DFT results

MgHgSeS [P3m1], temperature: 900, carriers: holes, doping: 19 by r2SCAN meta-GGA => thermoelectric power factor (PF) anisotropy ratio, best/worst axis, with hole doping optimized for the best axis (AMSET, T = 900 K) 2.4, maximum p-type thermoelectric figure of merit at 900 K (assumed κ_L) 0.54, deformation potential constant for holes 1.2 eV, ε_∞ used in AMSET 6.2